When RbPbBr₃ (rubidium lead bromide) (Pnma, No. 62) is calculated with hybrid DFT (HSE06), the calculated band-gap energy is 3.6 eV.
We ran DFT (r2SCAN) on Na₂BeF₄ (sodium tetrafluoroberyllate) (Fd3̄m, No. 227) and found that its calculated band-gap energy is 8.0 eV.
We ran hybrid DFT (HSE06) on Si₃As₂ (C2/m, No. 12) and found that its calculated band-gap energy is 0.5 eV.
When Sc₂Ni₂In (P4/mbm, No. 127) is calculated with DFT (r2SCAN), the calculated band-gap energy is 0.0 eV.
In the lab, Al2SiO5 (Pnnm) shows a band gap of 9.2 eV (andalusite, 300 K, normal-incidence specular reflectance). When andalusite (Al₂SiO₅) is calculated with evGW0, the calculated band-gap energy is 8.7 eV.
When K₂ZnSiO₄ (I4̄, No. 82) is calculated with DFT (r2SCAN), the calculated band-gap energy is 4.3 eV.
We ran hybrid DFT (HSE06) on Na₃TaO₄ (sodium orthotantalate) (P2/c, No. 13) and found that its calculated band-gap energy is 6.3 eV.
We ran r2SCAN+rVV10 on RaPtCu (P6₃/mmc, No. 194) and found that its calculated band-gap energy is 0.0 eV.
We ran hybrid DFT (HSE06) on La₂GeI₂ (R3̄m, No. 166) and found that its calculated band-gap energy is 0.7 eV.
When NaLaPo₂ (Fd3̄m, No. 227) is calculated with hybrid DFT (HSE06), the calculated band-gap energy is 1.7 eV.
When TlMgCl3 (R-3) is calculated with hybrid DFT (HSE06), the calculated band-gap energy is 4.6 eV.
When ThTe (Pm-3m) is calculated with DFT (r2SCAN), the calculated band-gap energy is 0.0 eV.
When PbThF8 (Pc) is calculated with hybrid DFT (HSE06), the calculated band-gap energy is 4.3 eV.
When Ba₂BiScO₆ (Fm3̄m, No. 225) is calculated with hybrid DFT (HSE06), the calculated band-gap energy is 3.5 eV.
When Li₂PdCl₆ (Pnnm, No. 58) is calculated with HSE06+D3, the calculated band-gap energy is 2.7 eV.
Measurements on SrSnO3 (Pnma) find a band gap of 4.27 eV (orthorhombic perovskite, indirect). When perovskite strontium stannate (Pnma, No. 62) is calculated with hybrid DFT (HSE06), the calculated band-gap energy is 3.5 eV.